DFT results

r2SCAN predicts that hafnium aluminum nitride (Hf6AlN) (R-3) has a shear modulus of 57.9 GPa, a Young's modulus E of 151 GPa, a Poisson's ratio of 0.31, a mass density of 12.1 g/cm^3, a bulk modulus (K) of 130 GPa and a universal anisotropy index (5G_V/GR + KV/KR − 6) of 0.93.